DFT results

compound, space group, case, method, remark, result
Co, -, "(0001)-oriented film, around 10 angstroms thick, outermost cobalt swapped out for iridium", HISS, -, density of states within about 0.2 eV of the Fermi energy 0.251 states/eV per atom; DOS spin polarization near EF -21.12 %; maximum spin magnetic moment on a single atom 2.089 μB
Au5CuSn4(110) surface, "I4, No. 79", slab thickness = 11.8 Å, N12, -, density of states within about 0.2 eV of the Fermi energy 0.348 states/eV per atom
InRu4Sc5, "P4/mmm, No. 123", -, LDA, -, density of states within about 0.2 eV of the Fermi energy 0.655 states/eV per atom
Ir2NpSi2(100) surface, "P4/nmm, No. 129", slab thickness = 4.1 Å, PBEsol+SOC, "not the ground state; doubtful: the run may have ended in a false, metastable or unconverged electronic or spin state", density of states within about 0.2 eV of the Fermi energy 1.371 states/eV per atom; maximum spin magnetic moment on a single atom 2.969 μB; largest orbital moment magnitude on any atom 2.770 μB
ScZn2(11-20) surface, "P6/mmm, No. 191", slab thickness = 6.4 Å, r2SCAN, -, density of states within about 0.2 eV of the Fermi energy 1.080 states/eV per atom
CuLaRhY, -, "(110)-oriented film, film thickness ~10 Å", HSE06, doubtful, density of states within about 0.2 eV of the Fermi energy 0.661 states/eV per atom
Ag4Au5Ge(101) surface, "P4/mmm, No. 123", slab thickness = 11.4 Å, MS1, -, density of states within about 0.2 eV of the Fermi energy 0.322 states/eV per atom
AuCuSn(110) surface, "F-43m, No. 216", slab thickness = 10.7 Å, optB86b-vdW, doubtful, density of states within about 0.2 eV of the Fermi energy 0.394 states/eV per atom
TiPd4, I4/m, "(110) surface, 4.4 Å film", vdW-DF-cx, -, density of states within about 0.2 eV of the Fermi energy 1.056 states/eV per atom
MoReSe4, Pmmn, "sheet, 1 layer", rVV10, -, density of states within about 0.2 eV of the Fermi energy 0.453 states/eV per atom
MgSc2Se, R-3m, "(11-20) surface, 7.2 Å film", vdW-DF2, -, density of states within about 0.2 eV of the Fermi energy 0.949 states/eV per atom
CoNi4, "I4/m, No. 87", -, r2SCAN+SOC, -, density of states within about 0.2 eV of the Fermi energy 1.161 states/eV per atom; maximum spin magnetic moment on a single atom 1.965 μB; largest orbital moment magnitude on any atom 0.078 μB